Computed values

scalar-relativistic ωB97M-V run on pair of neutral Al and Mo atoms in vacuum, lowest electronic state found, relative to the separate atoms (remark: not checked against measurements) finished: interaction energy (1.1 Å apart) = 66.21 eV, interaction energy (1.2 Å apart) = 42.90 eV, interaction energy (1.3 Å apart) = 27.65 eV, interaction energy (1.4 Å apart) = 17.76 eV, interaction energy (1.5 Å apart) = 11.31 eV, interaction energy (1.6 Å apart) = 7.083 eV
LAK on r²SCAN geometries run on a-InGaZnO4 obtained at a quenching rate of 270 K ps⁻¹, Ga atom (bonded to 4 O; 2.64 Å from the defect) at interstitial H (charge -1; as a hydroxyl; nearest metals Ga at 2.3 Å, Ga at 2.6 Å, In at 2.9 Å, Ga at 2.9 Å and Zn at 3.0 Å) (remark: such values missed their lab check; a learned potential made the glass; metals trap two of the electrons, and in HSE06 such forms are almost never as stable as charge +1; includes a lasting rearrangement of the glass) finished: quadrupole coupling C_Q of ⁷¹Ga = 12.8 MHz
LAK on r²SCAN geometries run on amorphous In-Ga-Zn-O (In:Ga:Zn = 2:1:2), O atom (neighbours Ga at 1.91 Å (which has 3 O), Ga at 1.92 Å (4 O), Zn at 2.05 Å (6 O), Zn at 2.06 Å (4 O); 3.07 Å from the defect) at an O vacancy holding one H (charge 0; as H on metal; the missing O was bonded to 3 In and 1 Ga; nearest metals Ga at 1.8 Å, In at 2.4 Å, In at 2.5 Å, In at 2.6 Å and Ga at 3.4 Å) (remark: a learned potential made the glass; it may ionize in a larger cell; this form is never the stable one in HSE06) finished: net s spin on the atom (in its PAW sphere) = 0.005 electrons, net p spin on the atom (in its PAW sphere) = 0.048 electrons
rev-vdW-DF2 on r²SCAN+rVV10 geometries run on SiCO glass without hydrogen (carbon content 9 at.%, represented by Si42C10O64), reaction Si-O + H2O → Si-OH + H-O of one molecule with one Si-O bond, at one 1.68 Å bond picked for a low transition state and for a low product, with the attacked Si bonded to 3 O and 1 C, and the leaving O to 2 Si at an angle of 125° to the bond (remark: the same calculation in r2SCAN+rVV10 missed its lab check on reaction energies; the glass is a bond-switching model) finished: reaction energy (from the free gas and the empty glass, negative if favourable) = -1.18 eV
r²SCAN+rVV10 run on clean W(110), reaction Hthd → thd* + H* (by O-H scission; Hthd = 2,2,6,6-tetramethyl-3,5-heptanedione (enol)), 1.48 nm² cell finished: Bader charge of the reacting W atom at the transition state = 0.40 e, Bader charge of the reacting H atom at the transition state = 0.24 e
r²SCAN+rVV10//rev-vdW-DF2 run on bond scission in CH3I* yielding CH3* + I* on Si-terminated TiSi(210) (axes chosen so that b < c < a) (remark: the same calculation in rev-vdW-DF2 missed its lab check) finished: activation barrier from the adsorbed reactant = 0.83 eV, energy of the transition state relative to the gas-phase reactant = -0.13 eV
harmonic transition-state theory on optB88-vdW//rev-vdW-DF2 run on B2* → 2 B* on Si-terminated tetragonal MoSi2(112) (remark: the same calculation in rev-vdW-DF2 missed its lab check on barriers; the surface itself rearranges; an adsorbed atom has sunk below the surface; the barrier may be far too high, as the path may not begin at the reactant's lowest pose; only an estimate, as no saddle converged) finished: log10 of the backward rate constant in s⁻¹ (300 °C, per site at unit coverages) = 3.7
PBE0-D3(BJ) run on gas-phase reaction Ti(NEtMe)4 → Ti(NEtMe)3 + NEtMe finished: Ti-N distance to the leaving ligand in the reactant = 1.906 Å, total Wiberg-Mayer bond order to the leaving ligand = 0.94, relaxed force constant of the bond that breaks = 295 N/m, Bader charge on the leaving ligand in the reactant = -0.54 e, electronic dissociation energy to unrelaxed fragments = 367 kJ/mol
ωB97M-V//r²SCAN+rVV10 run on amorphous SiO2 surface with an OH density of 4.1 nm⁻², inhibitor layer of CF3C2H4SH (bound by CF3C2H4SH + OH* → C3H4SF3* + H2O), 1.45 nm² cell (remark: r2SCAN+rVV10 missed its lab check on layers' densities and losses; one patch of a glass that a learned potential made; the slab has a lower form; this layer may not form) finished: reaction energy per added molecule (from 0 to 0.7 per nm²) = 0.24 eV, reaction energy per added molecule (from 0.7 to 1.4 per nm²) = 0.38 eV, reaction energy per added molecule (from 1.4 to 2.1 per nm²) = 0.31 eV, reaction energy per added molecule (from 2.1 to 2.8 per nm²) = 0.34 eV
DD-RSH-CAM run on monoclinic O2Zr, zirconium-site gallium (remark: a charge may not be stable; this method missed its lab check) finished: lowest stable charge = -3 e
binary-encounter-Bethe (BEB) theory on Hartree-Fock orbitals with an ωB97M-V threshold run on gaseous HfF(OH)2, name: fluorodihydroxohafnium (remark: not checked against measurements; Hartree-Fock's electronic state may differ from DFT's) finished: total electron-impact ionization cross section at 50 eV = 7.51 Å², total electron-impact ionization cross section at 70 eV = 8.32 Å², total electron-impact ionization cross section at 100 eV = 8.48 Å², total electron-impact ionization cross section at 200 eV = 7.28 Å², total electron-impact ionization cross section at 500 eV = 4.57 Å², total electron-impact ionization cross section at 1000 eV = 2.85 Å²
transition-state theory on r²SCAN+rVV10 run on bare TiN(100), tricarbonyl(1,3-cyclohexadiene)ruthenium adsorbed on a full inhibitor layer of bis(dimethylamino)dimethylsilane (bound by SiMe2(NMe2)2 → SiC4H12N* + C2H6N*; 1.1 per nm²), 1.78 nm² cell (remark: not checked against measurements; with estimated vibrations) finished: Arrhenius activation energy of molecular desorption (250 °C) = 0.99 eV, log10 of the prefactor of molecular desorption in s⁻¹ (250 °C) = 19.8, log10 of the rate constant of molecular desorption in s⁻¹ (150 °C) = 8.0, log10 of the rate constant of molecular desorption in s⁻¹ (250 °C) = 10.2, log10 of the rate constant of molecular desorption in s⁻¹ (350 °C) = 11.8
DFT-r2SCAN run on cubic AlRh [Pm-3m], boron interstitial defect, under 1 bar each of B2H6 and H2, if no compound forms (remark: not checked against measurements) finished: log10 of the solubility in B atoms per host atom (100 °C) = -48.4, log10 of the solubility in B atoms per host atom (400 °C) = -24.5, log10 of the solubility in B atoms per host atom (800 °C) = -13.3
harmonic transition-state theory on rev-vdW-DF2 run on C2H2* dissociation to 2 CH* on the Al termination of Al3Ta(110) (remark: this method missed its lab check on barriers) finished: log10 of the forward rate constant in s⁻¹ (200 °C) = 5.1, log10 of the forward rate constant in s⁻¹ (300 °C) = 6.5, log10 of the forward rate constant in s⁻¹ (400 °C) = 7.6, log10 of the backward rate constant in s⁻¹ (300 °C, per site at unit coverages) = 7.0, log10 of the reaction probability per collision from the gas (300 °C) = 0.0
ωB97X-D3(BJ) run on gaseous BiBr3, name: bismuth tribromide finished: harmonic wavenumber (mode 1 of 6 in ascending order) = 70 cm-1, harmonic wavenumber (mode 2 of 6 in ascending order) = 70 cm-1, harmonic wavenumber (mode 3 of 6 in ascending order) = 86 cm-1, harmonic wavenumber (mode 4 of 6 in ascending order) = 239 cm-1, harmonic wavenumber (mode 5 of 6 in ascending order) = 239 cm-1, harmonic wavenumber (mode 6 of 6 in ascending order) = 250 cm-1
r²SCAN+rVV10 run on clean Ru(0001), tricarbonyl(trimethylenemethane)ruthenium adsorbed on a full inhibitor layer of butanal (bound by butanal → C4H7O* + ½ H2; 3.8 per nm²), less one molecule per cell,, 1.57 nm² cell (remark: not checked against measurements) finished: molecular adsorption energy (negative if bound) = -0.65 eV